* ZrMg$_{3}$O$_{5}$ (C2/m): r2SCAN+rVV10 density ρ 4.61 g/cm^3, signed distance to the hull of all other phases (positive above) 42 meV atom⁻¹, E$_{coh}$ per atom 6.10 eV/atom
* Mg2SeBr2 (R-3m): r2SCAN+rVV10 E$_{form}$ -1.61 eV/atom
* Pd$_{8}$CoSe$_{8}$ (P$\bar{4}$): r2SCAN computed E$_{gap}$ 0.00 eV
* CrLi$_{4}$Si$_{5}$N$_{10}$ (Cm): r2SCAN net spin moment 0.00 μB per atom
* Li$_{3}$Te$_{2}$ (P$\bar{1}$): r2SCAN density ρ 3.68 g/cm^3, signed distance to the hull of all other phases (positive above) 59 meV atom⁻¹, E$_{coh}$ per atom 2.87 eV/atom
* MoFrO$_{3}$F (P4$_{1}$): r2SCAN+rVV10 net spin moment 0.00 μB per atom
* Fe2Ga2Ge3 (I4/mmm): r2SCAN net spin moment 0.00 μB per atom
* Al$_{7}$C (P$\bar{1}$): r2SCAN volume per atom 15.1 A^3/atom
* Au$_{2}$MnZr (F$\bar{4}$3m): r2SCAN largest local moment 4.15 μB, μ$_{0M}$ 0.00 T, spin polarization ratio at the Fermi energy (absolute value) 0.00 %, energy of the lowest non-ferromagnetic order relative to the ferromagnetic state -25 meV per magnetic atom
* NiLu$_{2}$O$_{4}$ (Pbam): r2SCAN+U largest local moment 1.68 μB, μ$_{0M}$ 0.00 T, energy of the lowest non-ferromagnetic order relative to the ferromagnetic state -2 meV per magnetic atom
* Mo$_{2}$WN$_{3}$ (Cm): r2SCAN E$_{form}$ -0.49 eV/atom
* orthorhombic CrBiO$_{3}$: r2SCAN+U net spin moment 0.00 μB per atom; vs measured: CrBiO3 (C2/c): saturation moment per atom 0.01 μB (in a saturating field, approximate weak net moment of antiferromagnet, below 120 K)